Simulation summary

We ran PBEsol on AuNiO2 [P6_3/mmc, hexagonal] (+3% uniaxial strain along [1-100]) and found that its lattice parameter a is 2.979 Å, its unit cell dimension c is 11.99 Å, its density is 10.61 g/cm³, its mean nearest-neighbor separation is 1.959 Å, its minimum first-shell coordination distance d_min of Au is 2.042 Å and its distance from gold to the furthest atom in its first coordination sphere is 2.042 Å.

We ran PET-OMAD-S (machine-learned potential) on Pb5S2Se2Te [Amm2, orthorhombic] and found that its ω_max(Γ) of the simulation cell is 201.6 cm^-1 and its total energy minus that of the I4mm configuration in which 60% of pairs are unlike is -0.182 meV per atom.

When TaCrN2 [P4/mmm] is calculated with r2SCAN, the average volume per atom is 10.1 Å^3/atom.

When La2FeAlO6 [I4/m, tetragonal] is calculated with BLYP, the magnetization M is 0.49 μB/atom.

We ran PBE on KLaSn2O6 [P4/mmm, tetragonal] (+2% uniaxial strain along [001]) and found that its theoretical band-gap energy is 1.39 eV.

We ran r2SCAN on Mg3WO6 [R-3, rhombohedral] and found that its average volume per atom is 10.9 Å^3/atom.

When P [Cmce, orthorhombic] (-0.5% biaxial strain in the (010) plane) is calculated with PBE+D3(BJ), the electronic density of states near the Fermi level (within about 0.2 eV) is 0.050 states/eV per atom, the strain-induced change in total energy is 0.556 meV per atom and the average of the two in-plane principal stresses (tension taken as positive) is -0.878 GPa.

We ran LDA on Sc2Ge2Se5 [P-3m1, trigonal] (remark: without LO-TO splitting) and found that its ω_max(Γ) is 287 cm^-1.